DFT results

SbAsSe3 [P21/m], (113) surface, ending in Se over SbAsSe, Se and Se by r2SCAN+rVV10 => calculated surface gap 0.34 eV
tetragonal BeCdO2 [No. 122], (102) surface plane, top layer O, then Cd2Be2O2 by r2SCAN => calculated surface gap 1.93 eV
beta-calcium tetraborate, (010) surface plane, top layer 2 O, then CaB2 by r2SCAN => calculated surface gap 5.18 eV
NdPS [Pnma], (100) surface, ending in P over NdS by r2SCAN (remark: 4f levels left out) => calculated surface gap 0.00 eV
KAuS5 [Ibam], (010) surface, ending in half a plane of K over AuS2 by r2SCAN => calculated surface gap 1.80 eV
orthorhombic CoFeO5P [No. 62], (001) surface plane, top layer 2 O, then Fe by r2SCAN+U => calculated surface gap 2.32 eV
monoclinic CrFeY2O6 [No. 14], (010) surface plane, top layer 2 O, then Y by r2SCAN+U => calculated surface gap 1.66 eV
orthorhombic SrSeO3 (strontium selenite) [No. 62], (010) surface plane, top layer O, then SrSeO by r2SCAN => calculated surface gap 4.21 eV
monoclinic Ag2PO3F (silver monofluorophosphate) [No. 15], (100) surface plane, top layer O (out of OF), then P, O, F (out of OF) and Ag by r2SCAN => calculated surface gap 1.39 eV
rhombohedral IrRuF6 [No. 148], (0001) surface plane, top layer half a plane of Ir, then 3 F by r2SCAN => calculated surface gap 0.53 eV
tetragonal CrSrF4 [No. 140], (100) surface plane, top layer 2 F, then SrCr by r2SCAN+U => calculated surface gap 3.21 eV
zircon-type lutetium orthovanadate [No. 141], (100) surface plane, top layer O, then LuVO2 by r2SCAN => calculated surface gap 2.93 eV
cubic zinc peroxide, (110) surface plane, top layer O, then Zn2O2 by r2SCAN => calculated surface gap 2.00 eV
alpha-NbO2 [I41/a], (100) surface, ending in O over O and Nb by r2SCAN => calculated surface gap 0.00 eV
tetragonal MoLa2O5 [No. 87], (101) surface plane, top layer O, then La by r2SCAN+U => calculated surface gap 1.08 eV
CsYP2O7 [P21/c], (010) surface, ending in O over O, O and O by r2SCAN => calculated surface gap 4.44 eV